DFT results

compound & system & theory & remark & result \\
\hline
bare Ru(0001) & reaction Ru(dmbd)(CO)3 → Ru(dmbd)(CO)2* + CO* (Ru(dmbd)(CO)3 = tricarbonyl(2,3-dimethylbutadiene)ruthenium) at a full inhibitor layer of aniline (bound by aniline → C6H6N* + ½ H2; 1.9 per nm²), 1.57 nm² cell & r2SCAN+rVV10 & - & reacting Ru-C distance at the transition state (shorter of two) 2.16 Å; longer reacting Ru–C bond distance at the saddle point 2.40 Å \\
bare TiN(100) surface & reaction Ru(dmbd)(CO)3 → Ru(dmbd)(CO)2* + CO* (Ru(dmbd)(CO)3 = tricarbonyl(2,3-dimethylbutadiene)ruthenium) at a full inhibitor layer of ethanol (bound by EtOH → C2H5O* + ½ H2; 6.7 per nm²), 1.78 nm² cell & r2SCAN+rVV10 & an unconfirmed saddle & transition-state Ru–C distance (reacting atoms) 3.30 Å; transition-state C–Ti distance (reacting atoms) 3.47 Å \\
bare Mo(110) & reaction Ru(tmm)(CO)3 → Ru(tmm)(CO)2* + CO* (Ru(tmm)(CO)3 = tricarbonyl(trimethylenemethane)ruthenium) at a full inhibitor layer of bis(dimethylamino)dimethylsilane (bound by SiMe2(NMe2)2 → SiC6H17N2* + ½ H2; 2.0 per nm²), less one molecule per cell,, 1.54 nm² cell & r2SCAN+rVV10 & an unconfirmed saddle; the inhibitors move aside, over an unknown barrier & transition-state Ru–C distance (reacting atoms) 2.78 Å; transition-state Ru–Mo distance (reacting atoms) 2.54 Å; transition-state C–Mo distance (reacting atoms) 2.01 Å \\
clean (111) facet of Cu & reaction Ru(tmm)(CO)3 → Ru(tmm)(CO)2* + CO* (Ru(tmm)(CO)3 = tricarbonyl(trimethylenemethane)ruthenium) at a full inhibitor layer of 1,3-dimethylimidazol-2-ylidene (bound by IMe → C5H7N2* + ½ H2; 3.4 per nm²), less one molecule per cell,, 1.48 nm² cell & r2SCAN+rVV10 & the inhibitors move aside, over an unknown barrier & transition-state Ru–C distance (reacting atoms) 2.48 Å; transition-state Ru–Cu distance (reacting atoms) 2.78 Å; transition-state C–Cu distance (reacting atoms) 1.87 Å \\